r²SCAN on HSE06 geometries run on wurtzite AlN (space group P63mc), Ti on Al's site next to interstitial H, charge -1, spin 1/2, about Cs symmetry, nucleus: Al with 4 N at 1.83 to 1.91 Å, 3.17 Å from the atom with the most spin, mean of 2 alike (remark: the sign means little, as η is near 1) finished: ²⁷Al quadrupolar coupling constant = 3.27 MHz
detailed balance with unit sticking on r²SCAN+rVV10//rev-vdW-DF2 run on BH2N(C(CH3)(NCH(CH3)2))(CH(CH3)2) surface species on Cu(111) (remark: the same calculation in rev-vdW-DF2 missed its lab check on binding energies; a lower, chelated state may have been missed) finished: log₁₀ of the desorption rate coefficient in s⁻¹ at 200 °C = 2.7
HSE06//r²SCAN+rVV10 run on initially bare InP(110), after adsorbing 4.1 I per nm², removal of one surface atom as InI(g), 1.47 nm² cell (remark: not checked against measurements; a rebuilt layer, which a real surface needn't reach; an upper bound) finished: ΔE_removal at the most favorable site found, with any ligands drawn from the surface = 2.89 eV
r²SCAN on r²SCAN+rVV10 geometries run on glassy SnO2, reaction Sn-O + HBr → Sn-Br + H-O of one molecule with one Sn-O bond, local geometry of one site selected for a low transition state: Sn–O 1.93 Å, Sn–O–Sn 128°, 5 O nearest neighbours at the attacked Sn, 2 Sn at the leaving O (remark: the same calculation in r2SCAN+rVV10 missed its lab check on reaction energies; a learned potential made the glass; the search is unsure in glasses with a metal; the molecule falls apart with no barrier; the attacked bond doesn't fully break) finished: ΔrE relative to the infinitely separated molecule and glass, negative if exoergic = 0.76 eV
HSE06 on r²SCAN geometries run on amorphous 1:4:1 indium-gallium-zinc oxide, O atom (bonded to 1 In and 2 Ga; 2.50 Å from the defect) at interstitial H (charge -1; as H on metal; nearest metals Ga at 1.5 Å, Ga at 2.6 Å, Ga at 2.6 Å, In at 2.9 Å and Zn at 3.2 Å) (remark: such values missed their lab check; a learned potential made the glass; usually not the lowest form at this charge; includes a lasting rearrangement of the glass) finished: nuclear quadrupole coupling constant C_Q of ¹⁷O = 5.71 MHz
DFT-PBEsol run on amorphous SiO2 with 4.1 OH per nm², band of the torsion of OH bonded to Si (the lower in wavenumber of 2 such; one mode per cell) at the reacting site after the step O-H* + SiMe3(OEt) → O-SiMe2(OEt)* + CH4, 1.5 nm² cell (remark: such values missed their lab check in r2SCAN+rVV10; one small patch, and a learned potential made the glass; the product may have lower forms) finished: harmonic frequency ω = 823 cm⁻¹
DFT-HSE06 run on monoclinic ZrO2 (space group P21/c), As on Zr's site, net spin 0 μB at charge +1 and 1 μB at charge 0 (remark: one charge is never the lowest (negative U); one vibration describes it poorly; such barriers missed their lab check, and real ones can be far lower) finished: Marcus barrier for electron capture in charge state +1 = 0.02 eV
RPBE run on isolated Ti adatom on Pd(111) (remark: the same calculation in r2SCAN+rVV10 missed its lab check on metal adatoms; the program warned about an electronic state; the slab's magnetism may be an artefact) finished: energy of adsorption from the free atom (negative for stable adsorption) = -5.674 eV
LAK on r²SCAN geometries run on a-Ga-Zn-O (cation ratio Ga:Zn = 1:2), O atom (bonded to 1 Ga and 3 Zn; 3.96 Å from the defect) at interstitial H (charge -1; as a hydroxyl; nearest metals Zn at 2.2 Å, Zn at 2.4 Å, Zn at 2.4 Å, Zn at 2.5 Å and Zn at 2.6 Å) (remark: such values missed their lab check; a learned potential made the glass; metals trap two of the electrons, and in HSE06 such forms are almost never as stable as charge +1; includes a lasting rearrangement of the glass) finished: nuclear quadrupole coupling constant C_Q of ¹⁷O = 2.16 MHz
r²SCAN with semicore states run on a-Ga-Zn-O (cation ratio Ga:Zn = 5:1), Ga atom (bonded to 4 O at 1.79 to 1.86 Å), quenched structure 7, no defects (remark: such values missed their lab check; a learned potential made the glass) finished: NQCC C_Q for Ga-71 = -16.3 MHz
PBEsol ΔSCF on r²SCAN+rVV10 geometries run on Cl-terminated Si0.5Ge0.5(100)-(2×1) (one Cl per dimer atom), Ga atom (in C2H6Ga; bonded to 2 C, and to 2 Cl of the surface) of reacted GaMe3 (split into C2H6ClGa (with Cl from the slab, on Cl) and CH3 (on Ge)), at a coverage of 0.82/nm² (remark: its lab check passed, but had no case like this; one random arrangement of the alloy; its calibration, in a metal, may not carry over; other products may be lower) finished: Ga 2p3/2 binding energy (referenced to the vacuum level of the adsorbate-free surface, calibrated to one measured line) = 1122.79 eV
DFT-r2SCAN run on non-crystalline Ga2O3, Ga atom (bonded to 5 O; to 6 O without the defect; 2.27 Å from the defect) at interstitial H (charge -1; as a hydroxyl; nearest metals Ga at 2.3 Å, Ga at 2.3 Å, Ga at 2.4 Å, Ga at 2.5 Å and Ga at 2.9 Å) (remark: such values missed their lab check; a learned potential made the glass; metals trap two of the electrons; includes a lasting rearrangement of the glass) finished: NQCC C_Q for Ga-71 = 18.5 MHz, η (EFG) = 0.47